First-principles data

We ran optB86b-vdW on Ge_B in a sheet of BP (1 in 16) (remark: doubtful: it includes the strain energy of another functional's geometry) and found that its substitution energy is 1.77 eV.

When Te_Sb in cubic antiperovskite Ca3NSb (1 in 7) is calculated with PW91 (remark: doubtful: it includes the strain energy of another functional's geometry), the substitution energy is -0.01 eV.

We ran DFT (PBEsol) on Ge_Al (site 2 of 3) in rhombohedral Ni2Al5 (R-3m) (1 in 20) and found that its substitution energy is 0.19 eV.

When Se_F in hexagonal H4PF (P63mc) (1 in 6) is calculated with DFT (PBEsol), the substitution energy is 4.92 eV.

When Bi_Te in a sheet of MoSTe (1 in 12) is calculated with r2SCAN meta-GGA (remark: doubtful: it includes the strain energy of another functional's geometry), the substitution energy is 1.38 eV.

When Sb_S in trigonal W2STe3 (P3m1) (1 in 4) is calculated with rev-vdW-DF2, the substitution energy is 2.08 eV.

We ran r2SCAN meta-GGA on P_N (site 6 of 6) in trigonal In2Ga3AlN6 (P3m1) (1 in 24) and found that its substitution energy is 1.84 eV.

We ran PET-OMAD-S (machine-learned potential) on Sn_Al (next to 12 Al) in tetragonal CuAl3 (P4/mmm) (1 in 24) and found that its substitution energy is 0.68 eV.

We ran DFT (PBE) on Cd substituting for Li in LiAuS (Fddd) (1 in 8) and found that its substitution energy is 2.64 eV.

When Sb_In (site 2 of 2) in trigonal InGa2N3 (P3m1) (1 in 6) is calculated with optB88-vdW (remark: doubtful: it includes the strain energy of another functional's geometry), the substitution energy is 1.95 eV.

When Mg_Al in trigonal InAlN2 (P3m1) (1 in 9) is calculated with rSCAN (remark: doubtful: it includes the strain energy of another functional's geometry), the substitution energy is 2.38 eV.

We ran MACE-MPA-0 (machine-learned potential) on Mg substituting for Sc (site 5 of 5) in InSc5N5Sb (P3m1) (1 in 15) (remark: doubtful: it relaxed to a cell whose proportions differ from the given one's by over 8%) and found that its substitution energy is 2.42 eV.

We ran DFT (PBE) on Zr_Sc in Cu3Au-type ScPt3 (1 in 8) and found that its substitution energy is -0.19 eV.

We ran DFT-LDA on I_Te (site 1 of 2) in orthorhombic Y4SeSTe4 (Imm2) (1 in 12) (remark: doubtful: it relaxed to a cell whose proportions differ from the given one's by over 8%) and found that its substitution energy is -0.37 eV.

When Cd_Ga (next to 1 Ga and 3 Se) in trigonal In2Ga2SSe3 (P3m1) (1 in 8) is calculated with PET-OMat-S+D3(BJ) (machine-learned potential), the substitution energy is 0.81 eV.

We ran DFT (PBE) on C_N (next to 1 Si) in rhombohedral ZnSiN2 (R3m) (1 in 14) and found that its substitution energy is 3.19 eV.